Simulation summary

HSE06+D3 predicts that C2H6Cd (P21/c) (at 2 GPa) has an a of 6.850 Å, a unit-cell parameter b of 7.405 Å, a lattice constant c of 7.265 Å, a density of 2.866 g/cm3, a ⟨dNN⟩ of 1.205 Å and a shortest Cd–neighbor distance in the first coordination shell of 2.126 Å.

SCAN+rVV10 predicts that 1T-TaTe2 (P-3m1) has a mean density of states in a window of roughly ±0.2 eV centred on EF of 0.570 states/eV per atom and a Fermi velocity averaged over the Fermi surface of 5.332 10⁵ m/s.

DFT (LDA) gives PbZnTe2 (R-3m) (at 1.5 GPa) an atomic volume of 26.2 Å3/atom.

DFT-PBEsol gives tetragonal KHBr2 (I4/mcm) (+1.5% shear deformation between [001] and [100]) an effective mass of electrons of 0.34 m₀.

PET-MAD-S 1.6 (machine-learned potential) gives orthorhombic Ge4SPoTe2 (Fmm2) an atomic volume of 27.3 Å3/atom.

DFT-r2SCAN predicts that rhombohedral Pb4CdS2Se3 (R-3m) has an elastic stiffness coefficient c13 of 43.64 GPa, an elastic stiffness coefficient c33 of 83.61 GPa, an elastic stiffness coefficient c44 of 30.69 GPa, a Poisson's ratio (Voigt–Reuss–Hill average) of 0.315, a longitudinal sound speed in the polycrystalline material of 3.420 km s⁻¹ and a transverse sound velocity vt of the polycrystalline aggregate of 1.776 km s⁻¹.

MS0 predicts that tetragonal ZrRuFeSn (P42/mmc) (remark: doubtful: it includes the strain energy of another functional's geometry) has an energy relative to the F-43m ordering of 18.91 meV per atom.

DFT (LDA) gives rhombohedral Pb4GeS2Se3 (R-3m) a calculated band gap Eg of 0.16 eV.